Computed values

We ran r²SCAN on FeTeS (space group P2/m) and found that its density of states within about 0.4 eV of the Fermi level is 0.612 states/eV per atom.

When a hexagonal VSn2(0001) slab (space group P6222, No. 180) (4.9 Å film) is calculated with HSE, the spin polarisation near the Fermi level is -9.94 % and the largest spin moment on one atom is 3.038 μB.

When a Hf-on-Cu substitution (Hf_Cu) in wurtzite-stannite MgCu2SiS4 (1 in 8) is calculated with r²SCAN, the net spin moment of the cell is 1 μB.

We ran SCAN+rVV10 on a neutral V vacancy (site 2 of 3) in V3Cr3Mn2 (space group Pmmm) (32-atom cell, from the pure elements) (remark: doubtful: it includes the strain energy of another functional's geometry) and found that its formation energy is 4.61 eV.

When an orthorhombic ZnAlNO(100) slab (space group Pca21, No. 29) (5.5 Å film) is calculated with r²SCAN, the ionization energy is 5.59 eV.

As measured, NiSi (Pnma) has a work function of 4.84 eV (approximate value). When a B20 nickel monosilicide(001) slab (space group P213, No. 198) (4.5 Å film) is calculated with r²SCAN+rVV10, the work function is 4.85 eV.

We ran r²SCAN on tetragonal Sc5As4S (space group I4/m, No. 87) and found that its density of states within about 0.4 eV of the Fermi level is 0.237 states/eV per atom.

We ran r²SCAN on a hexagonal Sc2TeS(11-20) slab (space group P63/mmc, No. 194) (7.6 Å film) and found that its surface energy is 0.95 J/m².

We ran r²SCAN on K2MgGeS4 (space group I-42m) and found that its electron effective mass is 0.74 electron masses.

We ran GGA-PBEsol on a β-tricalcium dinitride(10-10) slab (7.1 Å film) and found that its surface energy is 0.87 J/m².

When a Se-on-Cl substitution (Se_Cl) in a sheet of ZrBrCl (12.5% Se) is calculated with HSE, the net spin moment of the cell is 1 μB and the largest spin moment on one atom is 0.468 μB.

We ran PET-OMat-S (machine-learned potential) on Hf substituting for Ti (site 1 of 2) in Ti2Si2MoC5 (space group P3m1) (1 in 8) and found that its substitution energy is 0.02 eV.

We ran GGA-PBEsol on a neutral Po-on-Be antisite in zinc-blende BePo (space group F-43m) (32-atom cell, Po-rich) and found that its formation energy is 3.22 eV.

When an orthorhombic La4GeP2(110) slab (space group Cmcm, No. 63) (8.1 Å film) is calculated with vdW-DF3-opt2, the density of states within about 0.2 eV of the Fermi level is 0.851 states/eV per atom.

We ran r²SCAN on tetragonal AgZnCdAlS4 (space group I-4, No. 82) and found that its electron effective mass is 0.21 electron masses.

We ran HSE on orthorhombic sodium iron trifluoride (space group Pnma, No. 62) and found that its computed band gap is 3.34 eV.

When a neutral Cu interstitial in YSO (space group Cmce) (36-atom cell) is calculated with r²SCAN, the largest shift of a host atom is 0.317 Å.

When a Pd-on-Nb substitution (Pd_Nb) in trigonal niobium(II) sulfide (space group P-3m1, No. 164) (1 in 18) is calculated with GGA-PBEsol, the substitution energy is 1.42 eV.

When a neutral Ga-on-As antisite in Ga2Al2AsSb3 (space group C2) (32-atom cell) is calculated with HSE, the computed widest gap near the Fermi level is 0.673 eV and the computed gap between filled and empty levels is 0.000 eV.

When a neutral Ge-site vacancy (V_Ge) (site 4 of 6) in monoclinic Ge11Si (space group C2, No. 5) (48-atom cell, Si-rich) is calculated with SevenNet-l3i5 (machine-learned potential), the formation energy is 1.57 eV.

When a neutral Ru-site vacancy (V_Ru) (12-fold site) in cubic Hf4Ru7Ge6 (space group Im-3m, No. 229) (34-atom cell, from the pure elements) is calculated with SG4 (remark: doubtful: it includes the strain energy of another functional's geometry), the formation energy is 2.03 eV.

We ran r²SCAN on SrPt2Zn4 (space group P42/mnm) and found that its density of states within about 0.4 eV of the Fermi level is 0.276 states/eV per atom.

When a neutral Bi vacancy in Au3InSbBi (space group P21/m) (24-atom cell, from the pure elements) is calculated with vdW-DF-cx (remark: doubtful: it includes the strain energy of another functional's geometry), the formation energy is 0.68 eV.

We ran TM on a neutral As antisite on the Ga site (As_Ga) (next to 2 As and 2 Sb) in orthorhombic Ga6PAs3Sb2 (space group C222, No. 21) (24-atom cell, from the pure elements) (remark: doubtful: it includes the strain energy of another functional's geometry) and found that its formation energy is 1.58 eV.